Compound  Space group  Case  Method  Result
CdNiSn2N4  #17  2 + 2 superlattice  r²SCAN  computed E_gap 0.00 eV
InSb2  #191  -  LDA  average DOS within approximately ±0.4 eV of the Fermi level 0.503 states/eV per atom
ScInTeSe  #6  2 + 2 superlattice  r²SCAN  ΔEf -1.15 eV per atom
Y2H2ClI3  #156  -  HSE06+BSE  binding energy E_bind of the lowest momentum-direct exciton 0.424 eV; energy of the lowest optically active exciton 3.732 eV; refractive index at 589 nm including excitonic effects 2.480